| formula | system | method | remark | result |
|---|---|---|---|---|
| amorphous Ga-Zn oxide (Ga:Zn = 1:5) | O atom (neighbours Zn at 1.89 Å (which has 4 O), Zn at 1.89 Å (4 O), Zn at 1.94 Å (4 O); 2.55 Å from the defect) at interstitial H (charge -1; as H on metal; nearest metals Zn at 1.6 Å, Zn at 1.7 Å, Zn at 2.4 Å, Zn at 2.4 Å and Zn at 3.0 Å) | LAK on r2SCAN geometries | such values missed their lab check; a learned potential made the glass; usually not the lowest form at this charge | quadrupole coupling C_Q of ¹⁷O 4.28 MHz; field-gradient asymmetry η 0.70 |
| reaction Mo(CH2CHCH2)Cp(CO)2* + O* → Mo(CH2CHCH2)Cp(CO)* + CO2* on Mo(111) | - | harmonic transition-state theory on optB88-vdW//rev-vdW-DF2 | the same calculation in rev-vdW-DF2 missed its lab check on barriers; the barrier may be far too high, as the path may not begin at the reactant's lowest pose; only an estimate, as no saddle converged | log10 of the forward rate constant in s⁻¹ (200 °C, per site at unit coverages) -4.9; log10 of the forward rate constant in s⁻¹ (300 °C, per site at unit coverages) -1.5; log10 of the forward rate constant in s⁻¹ (400 °C, per site at unit coverages) 0.9 |